Calculated properties

crystal & case & theory & remark & transition level above valence band of 4H-SiC (+1/-1) [eV] \\
\hline
H-decorated S_C near the interface of SiO2 on 4H-SiC(11-20) & site 2.2 Å into 4H-SiC from slab interface 1 & r²SCAN & one site in one model; the same calculation in HSE06 missed its lab check & 2.44 \\